Computed values

With RPBE at r2SCAN's lattice, we obtain for C substituting for Al adjacent to C substituting for O in alpha-Al₂O₃ (defect charge +3, C1 point symmetry) (remark: the structure may be metastable in r2SCAN) a mean distance from C to 2 O neighbours (for the defect's C with the shorter distance to its nearest O) of 1.399 Å and a mean distance from C to 2 O neighbours (for the defect's C with the longer distance to its nearest O) of 1.497 Å. Calculations on C substituting for Si adjacent to K at an interstitial site in alpha-quartz SiO₂ (defect charge +1, C1 point symmetry) with RPBE at r2SCAN's lattice (remark: may depend on the cell's size and k-points) yield a mean distance from C to 2 O neighbours (for the defect's C) of 1.370 Å. With r2SCAN, we obtain for C substituting for O adjacent to Zr substituting for Hf in m-HfO₂ (defect charge +4, O site with CN = 3, C1 point symmetry) a mean distance from C to 2 O neighbours (for the defect's C) of 1.313 Å and a net spin moment of 0 μB. With r2SCAN, we obtain for C substituting for O in bixbyite In₂O₃ (#206) (defect charge +2, C1 point symmetry) a mean distance from C to 2 O neighbours (for the defect's C) of 1.286 Å and a net spin moment of 0 μB.